compound & symmetry & system & theory & remark & result \\
\hline
Ta$_3$Ge$_2$Si$_4$(001) & C2 & slab thickness = 20.0 Å & PW91 & - & N(E) within ~0.2 eV of E$_F$ 0.561 states/eV per atom \\
TiTaRu$_2$(110) & P4/mmm & slab thickness = 4.3 Å & PBEsol & - & N(E) within ~0.2 eV of E$_F$ 0.795 states/eV per atom \\
TiNbGe$_2$Si$_2$(100) & C2 & slab thickness = 8.5 Å & PBEsol & doubtful: the k-mesh, or the interpolation on it, may be too coarse & N(E) within ~0.2 eV of E$_F$ 0.587 states/eV per atom \\
rock salt TiN(001) & Fm-3m & slab thickness = 4.2 Å & LDA (VWN) & - & N(E) within ~0.2 eV of E$_F$ 0.568 states/eV per atom \\
Mg$_2$Zn(001) & C2/m & slab thickness = 7.1 Å & PBEsol & doubtful: the k-mesh, or the interpolation on it, may be too coarse & N(E) within ~0.2 eV of E$_F$ 0.472 states/eV per atom \\
Si$_2$CGe & R3m & - & PBEsol & - & N(E) within ~0.2 eV of E$_F$ 0.223 states/eV per atom; ⟨v$_F$⟩ 7.054 10⁵ m/s \\
ordered Ta$_{0.5}$Nb$_{0.5}$C(11-20) & P-6m2 & slab thickness = 6.1 Å & PBE & - & N(E) within ~0.2 eV of E$_F$ 0.450 states/eV per atom \\
Pd$_7$Se$_2$(010) & P2$_1$/c & slab thickness = 8.0 Å & r2SCAN & - & N(E) within ~0.2 eV of E$_F$ 0.615 states/eV per atom \\
IrCoNiSi6 & I4mm & (100) surface, 3.9 Å film & revPBE & - & N(E) within ~0.2 eV of E$_F$ 0.411 states/eV per atom \\
PtNiGeSi & Pmn2$_1$ & - & WC & - & N(E) within ~0.2 eV of E$_F$ 0.311 states/eV per atom \\
ZrCuSi$_2$(100) & P4/nmm & slab thickness = 7.4 Å & PBE & - & N(E) within ~0.2 eV of E$_F$ 0.543 states/eV per atom \\
CoNiO$_4$ & P2/m & 2D slab, 1 ML & PBEsol & - & N(E) within ~0.2 eV of E$_F$ 0.455 states/eV per atom; degree of spin polarisation around E$_F$ -91.46 %; max. atomic spin moment m$_s$ 0.765 μ_B \\
Fe$_2$CoNi(110) & P4/mmm & slab thickness = 3.4 Å & LDA & - & N(E) within ~0.2 eV of E$_F$ 1.356 states/eV per atom; degree of spin polarisation around E$_F$ -55.49 %; max. atomic spin moment m$_s$ 2.630 μ_B \\
HfVS$_4$ & P2/m & 2D slab, 2 layers thick & LDA & - & N(E) within ~0.2 eV of E$_F$ 0.590 states/eV per atom; degree of spin polarisation around E$_F$ 53.64 %; max. atomic spin moment m$_s$ 0.744 μ_B \\
half-Heusler MgCuBi & F-43m & - & PBEsol & - & N(E) within ~0.2 eV of E$_F$ 0.190 states/eV per atom; ⟨v$_F$⟩ 7.834 10⁵ m/s \\
romarchite (SnO) & - & - & LDA & - & N(E) within ~0.2 eV of E$_F$ 0.054 states/eV per atom \\